amorphous InGaZnO4 with a low mass density of 5.24 g cm⁻³, Ga atom (bonded to 4 O; 3.24 Å from the defect) at interstitial H (charge -1; as a hydroxyl; nearest metals In at 2.6 Å, Zn at 2.6 Å, Ga at 3.0 Å, Ga at 3.0 Å and Ga at 3.1 Å) by r2SCAN meta-GGA (remark: such values missed their lab check; a learned potential made the glass; metals trap two of the electrons, and in HSE06 such forms are almost never as stable as charge +1) → ⁷¹Ga quadrupole coupling constant (C_Q) -21.3 MHz, asymmetry parameter of the nuclear quadrupole interaction 0.83